We ran LAK on r2SCAN geometries on an O atom (bonded to 3 In; 3.37 Å from the defect) at an O vacancy (charge 0; the missing O was bonded to 4 In; nearest metals In at 2.0 Å, In at 2.1 Å, In at 2.3 Å, In at 2.8 Å and In at 3.4 Å) in In2O3 with an amorphous structure (remark: such values missed their lab check; a learned potential made the glass; the structure isn't a minimum in HSE06; it may ionize in a larger cell) and found that its ¹⁷O quadrupolar coupling constant C_Q is 3.30 MHz.
We ran DFT (r2SCAN) on an O atom (bonded to 2 In and 1 Ga; 3.11 Å from the defect) (the higher in coupling of 2 such) at an O vacancy (charge +2; the missing O was bonded to 3 In; nearest metals In at 2.3 Å, In at 2.5 Å, In at 2.8 Å, In at 3.0 Å and In at 3.1 Å) in amorphous In-Ga-Zn-O (In:Ga:Zn = 4:1:1) (remark: such values missed their lab check; a learned potential made the glass) and found that its ¹⁷O quadrupolar coupling constant C_Q is 5.74 MHz and its quadrupole asymmetry parameter η is 0.16.
When an O atom (bonded to 4 Ga at 1.88 to 2.08 Å) in amorphous In-Ga oxide (In:Ga = 1:2) (defect-free, quenched sample 3) is calculated with HSE06 on r2SCAN geometries (remark: such values missed their lab check; a learned potential made the glass), the ¹⁷O quadrupolar coupling constant C_Q is -3.11 MHz.
When an O atom (bonded to 2 In and 1 Ga; 3.74 Å from the defect) at interstitial H (charge +1; as a hydroxyl; nearest metals Ga at 2.4 Å, In at 2.6 Å, Ga at 2.7 Å, Ga at 2.7 Å and In at 3.2 Å) in amorphous In-Ga-Zn-O (In:Ga:Zn = 3:2:1) is calculated with HSE06 on r2SCAN geometries (remark: such values missed their lab check; a learned potential made the glass), the ¹⁷O quadrupolar coupling constant C_Q is 5.84 MHz.
We ran DFT (r2SCAN) on an O atom (bonded to 3 Ga at 1.86 to 1.92 Å) in amorphous Ga2O3 (defect-free, quenched sample 5) (remark: such values missed their lab check; a learned potential made the glass) and found that its ¹⁷O quadrupolar coupling constant C_Q is 5.58 MHz and its quadrupole asymmetry parameter η is 0.33.
When an O atom (bonded to 3 Ga; 2.72 Å from the defect) at interstitial H (charge -1; as H on metal; nearest metals Ga at 1.6 Å, Ga at 1.8 Å, Zn at 2.8 Å, Ga at 3.1 Å and In at 3.2 Å) in amorphous In-Ga-Zn-O (In:Ga:Zn = 1:4:1) is calculated with HSE06 on r2SCAN geometries (remark: such values missed their lab check; a learned potential made the glass; usually not the lowest form at this charge), the ¹⁷O quadrupolar coupling constant C_Q is 4.57 MHz.
When an O atom (bonded to 2 In and 1 Ga; 3.58 Å from the defect) at an O vacancy (charge 0; the missing O was bonded to 3 In and 1 Ga; nearest metals In at 2.0 Å, In at 2.1 Å, In at 2.1 Å, Ga at 2.3 Å and Ga at 4.0 Å) in amorphous indium gallium oxide with an atomic In:Ga ratio of 2:1 is calculated with HSE06 on r2SCAN geometries (remark: such values missed their lab check; a learned potential made the glass; it may ionize in a larger cell), the ¹⁷O quadrupolar coupling constant C_Q is 4.85 MHz.
We ran LAK on r2SCAN geometries on an O atom (neighbours Ga at 1.91 Å (which has 4 O), Zn at 1.94 Å (4 O), Zn at 1.99 Å (3 O), Zn at 2.04 Å (4 O); 2.54 Å from the defect) at interstitial H (charge -1; as H on metal; nearest metals Zn at 1.7 Å, Zn at 1.7 Å, Zn at 2.6 Å, Ga at 2.7 Å and Zn at 2.7 Å) in amorphous gallium zinc oxide with an atomic Ga:Zn ratio of 1:2 (remark: such values missed their lab check; a learned potential made the glass; usually not the lowest form at this charge) and found that its ¹⁷O quadrupolar coupling constant C_Q is 2.16 MHz and its quadrupole asymmetry parameter η is 0.60.
When an O atom (bonded to 2 In and 1 Ga; 3.05 Å from the defect) at an O vacancy holding one H (charge -1; as H on metal; the missing O was bonded to 1 In and 2 Ga; nearest metals Ga at 1.7 Å, In at 1.8 Å, Ga at 2.2 Å, Ga at 3.2 Å and Ga at 3.3 Å) in amorphous indium gallium oxide with an atomic In:Ga ratio of 1:5 is calculated with LAK on r2SCAN geometries (remark: such values missed their lab check; a learned potential made the glass; metals trap two of the electrons, and in HSE06 such forms are almost never as stable as charge +1), the ¹⁷O quadrupolar coupling constant C_Q is 4.46 MHz.
When an O atom (bonded to 1 In and 2 Ga; 2.95 Å from the defect) at an O vacancy (charge 0; the missing O was bonded to 1 In and 3 Zn; nearest metals In at 1.4 Å, Zn at 1.9 Å, Zn at 2.0 Å, Zn at 2.2 Å and Zn at 3.2 Å) in amorphous In-Ga-Zn-O (In:Ga:Zn = 2:1:3) is calculated with DFT (r2SCAN) (remark: such values missed their lab check; a learned potential made the glass), the ¹⁷O quadrupolar coupling constant C_Q is 4.37 MHz and the quadrupole asymmetry parameter η is 0.40.
We ran DFT (r2SCAN) on an O atom (bonded to 1 Ga and 2 Zn; 3.95 Å from the defect) at an O vacancy (charge 0; the missing O was bonded to 3 Ga; nearest metals Ga at 1.6 Å, Ga at 1.7 Å, Ga at 2.4 Å, Zn at 3.0 Å and Zn at 3.4 Å) in amorphous gallium zinc oxide with an atomic Ga:Zn ratio of 1:1 (remark: such values missed their lab check; a learned potential made the glass) and found that its ¹⁷O quadrupolar coupling constant C_Q is 4.79 MHz and its quadrupole asymmetry parameter η is 0.05.
We ran DFT (r2SCAN) on an O atom (bonded to 1 In and 2 Ga; 2.02 Å from the defect) at interstitial H (charge +1; as a hydroxyl; nearest metals In at 2.5 Å, Ga at 2.7 Å, In at 2.7 Å, In at 2.8 Å and Ga at 2.9 Å) in amorphous indium gallium oxide with an atomic In:Ga ratio of 1:1 (remark: such values missed their lab check; a learned potential made the glass) and found that its ¹⁷O quadrupolar coupling constant C_Q is 4.08 MHz and its quadrupole asymmetry parameter η is 0.46.
When an O atom (bonded to 3 In at 2.05 to 2.07 Å) in amorphous indium zinc oxide with an atomic In:Zn ratio of 5:1 (defect-free, melt-quenched sample 6) is calculated with DFT (r2SCAN) (remark: such values missed their lab check; a learned potential made the glass), the ¹⁷O quadrupolar coupling constant C_Q is 5.11 MHz and the quadrupole asymmetry parameter η is 0.29.
We ran HSE06 on r2SCAN geometries on an O atom (bonded to 3 In; 3.11 Å from the defect) (the lower in coupling of 2 such) at an O vacancy with one H 2.6 Å away (charge -1; as H on metal; the missing O was bonded to 1 In, 1 Ga and 1 Zn; the metals nearest to the vacant site are In at 1.5 Å, Ga at 1.6 Å, Ga at 2.6 Å, Ga at 3.5 Å and Ga at 3.6 Å) in amorphous InGaZnO4 (remark: such values missed their lab check; a learned potential made the glass; the structure isn't a minimum in HSE06; metals trap two of the electrons, and in HSE06 such forms are almost never as stable as charge +1) and found that its ¹⁷O quadrupolar coupling constant C_Q is 5.18 MHz.
When an O atom (bonded to 1 In and 2 Zn; 3.71 Å from the defect) at interstitial H (charge -1; as a hydroxyl; nearest metals Zn at 2.4 Å, In at 2.8 Å, In at 2.9 Å, In at 3.0 Å and In at 3.1 Å) in amorphous In-Zn oxide (In:Zn = 2:1) is calculated with DFT (r2SCAN) (remark: such values missed their lab check; a learned potential made the glass; metals trap two of the electrons, and in HSE06 such forms are almost never as stable as charge +1; the sign means little, as η is near 1), the ¹⁷O quadrupolar coupling constant C_Q is 1.89 MHz and the quadrupole asymmetry parameter η is 0.92.
We ran HSE06 on r2SCAN geometries on an O atom (bonded to 3 Ga; 3.81 Å from the defect) at an O vacancy holding one H (charge -1; as H on metal; the missing O was bonded to 2 Ga and 2 Zn; nearest metals Zn at 1.6 Å, Ga at 1.8 Å, Ga at 2.1 Å, Zn at 2.2 Å and Ga at 3.2 Å) in amorphous gallium zinc oxide with an atomic Ga:Zn ratio of 5:1 (remark: such values missed their lab check; a learned potential made the glass; metals trap two of the electrons) and found that its ¹⁷O quadrupolar coupling constant C_Q is 5.80 MHz.
When an O atom (bonded to 2 In and 1 Ga; to 2 In, 1 Ga and 1 Zn without the defect; 2.29 Å from the defect) at an O vacancy (charge +2; the missing O was bonded to 1 In and 2 Ga; nearest metals Ga at 2.1 Å, Ga at 2.2 Å, In at 2.8 Å, In at 3.4 Å and In at 3.5 Å) in amorphous In-Ga-Zn-O (In:Ga:Zn = 3:1:1) is calculated with LAK on r2SCAN geometries (remark: such values missed their lab check; a learned potential made the glass), the ¹⁷O quadrupolar coupling constant C_Q is 4.53 MHz.
When an O atom (bonded to 1 In, 1 Ga and 2 Zn; 2.57 Å from the defect) at an O vacancy with one H 2.7 Å away (charge -1; as H on metal; the missing O was bonded to 2 In and 2 Zn; the metals nearest to the vacant site are In at 1.7 Å, Zn at 1.9 Å, In at 2.0 Å, Zn at 2.7 Å and Ga at 3.6 Å) in amorphous In-Ga-Zn-O (In:Ga:Zn = 5:1:6) is calculated with LAK on r2SCAN geometries (remark: such values missed their lab check; a learned potential made the glass; it may ionize in a larger cell; metals trap two of the electrons, and in HSE06 such forms are almost never as stable as charge +1), the ¹⁷O quadrupolar coupling constant C_Q is -3.63 MHz.
We ran HSE06 on r2SCAN geometries on an O atom (bonded to 3 Ga at 1.85 to 1.94 Å) in amorphous In-Ga-Zn oxide (In:Ga:Zn = 2:3:1) (defect-free, quenched sample 5) (remark: such values missed their lab check; a learned potential made the glass) and found that its ¹⁷O quadrupolar coupling constant C_Q is 6.72 MHz.
When an O atom (bonded to 2 In and 2 Zn; 2.53 Å from the defect) at an O vacancy (charge +2; the missing O was bonded to 1 In and 3 Zn; nearest metals Zn at 1.8 Å, In at 2.5 Å, Zn at 2.5 Å, Zn at 2.6 Å and In at 3.3 Å) in amorphous In-Zn oxide (In:Zn = 1:2) is calculated with LAK on r2SCAN geometries (remark: such values missed their lab check; a learned potential made the glass; includes a lasting rearrangement of the glass), the ¹⁷O quadrupolar coupling constant C_Q is 3.20 MHz.
When an O atom (bonded to 1 In and 3 Zn; 2.93 Å from the defect) at an O vacancy (charge +2; the missing O was bonded to 4 Zn; nearest metals Zn at 1.9 Å, Zn at 2.2 Å, Zn at 2.4 Å, Zn at 2.7 Å and Zn at 2.9 Å) in amorphous In-Ga-Zn oxide (In:Ga:Zn = 1:1:2) is calculated with HSE06 on r2SCAN geometries (remark: such values missed their lab check; a learned potential made the glass), the ¹⁷O quadrupolar coupling constant C_Q is 1.79 MHz.
When an O atom (bonded to 3 Ga; 2.61 Å from the defect) at interstitial H (charge -1; as a hydroxyl; nearest metals Ga at 2.4 Å, Zn at 2.7 Å, Ga at 2.7 Å, Ga at 3.0 Å and Zn at 3.1 Å) in amorphous gallium zinc oxide with an atomic Ga:Zn ratio of 2:1 is calculated with HSE06 on r2SCAN geometries (remark: such values missed their lab check; a learned potential made the glass; metals trap two of the electrons), the ¹⁷O quadrupolar coupling constant C_Q is 5.76 MHz.
When an O atom (bonded to 2 In and 2 Zn; 2.75 Å from the defect) at an O vacancy holding one H (charge -1; as H on metal; the missing O was bonded to 3 In and 1 Zn; nearest metals In at 1.6 Å, In at 2.0 Å, Zn at 2.3 Å, In at 2.7 Å and In at 3.6 Å) in amorphous indium zinc oxide with an atomic In:Zn ratio of 1:3 is calculated with LAK on r2SCAN geometries (remark: such values missed their lab check; a learned potential made the glass; it may ionize in a larger cell; metals trap two of the electrons, and in HSE06 such forms are almost never as stable as charge +1), the ¹⁷O quadrupolar coupling constant C_Q is -1.96 MHz.
We ran LAK on r2SCAN geometries on an O atom (bonded to 4 Zn; 3.64 Å from the defect) at interstitial H (charge +1; as a hydroxyl; nearest metals Zn at 2.4 Å, Zn at 2.4 Å, Zn at 2.5 Å, Zn at 2.6 Å and Zn at 2.8 Å) in amorphous gallium zinc oxide with an atomic Ga:Zn ratio of 1:5 (remark: such values missed their lab check; a learned potential made the glass; includes a lasting rearrangement of the glass) and found that its ¹⁷O quadrupolar coupling constant C_Q is 1.44 MHz.